First-principles data

| Crystal | Symmetry | Theory | Real part of the dielectric function at 633 nm | ε″(633 nm) |
|---|---|---|---|---|
| Sc4TiN4 | I4/m | r2SCAN | 0.50 | 4.4 |
| ZrRh5P | P4/mmm | r2SCAN | 6.7 | 20 |
| Sr2Pt4ZnAs3 | P-4m2 | r2SCAN | -0.70 | 14 |
| MgPtAl | Pnma | r2SCAN | -16 | 14 |
| LaRuGe2Si | I4mm | r2SCAN | -0.25 | 26 |
| La4Rh2Au5 | P2/m | r2SCAN | 0.45 | 16 |
| MgCu4Sn-type LaMgNi4 | - | r2SCAN | -9.0 | 20 |
| BaIrAgIn2 | P4/mmm | r2SCAN | 12 | 11 |
| SrAg5In7 | Imm2 | r2SCAN | -21 | 23 |
| NbFeRu2 | Fm-3m | r2SCAN | 7.9 | 24 |
| Nb2AuC | R3m | r2SCAN | -0.21 | 21 |
| V4ZnGaC2 | P-6m2 | r2SCAN | 5.3 | 20 |
| Ti2Mo5 | R-3m | r2SCAN | -4.9 | 31 |
| SrMg2Au2 | I4/mmm | r2SCAN | -13 | 14 |
| Mg3RuPd2Ga3 | P-62m | r2SCAN | -7.6 | 15 |
| AuIn4S3 | Pmmn | r²SCAN+rVV10 | 7.5 | 9.5 |
| Co3InSn2 | P6/mmm | r2SCAN | 3.1 | 17 |
| La2RhCuZn4 | Amm2 | r2SCAN | 0.72 | 20 |
| Ta4NiAs | I422 | r2SCAN | 4.2 | 20 |
| PtSbSe | P3m1 | r2SCAN | 2.1 | 31 |
| Ba3Al5 | P63/mmc | r2SCAN | 2.5 | 20 |
| Y6PtP2Se3 | C2/m | r2SCAN | 2.5 | 4.5 |
| Zr3CoCu2 | Cmmm | r2SCAN | -1.2 | 15 |
| Sc3Mg3Rh2 | P-62m | r2SCAN | -6.1 | 15 |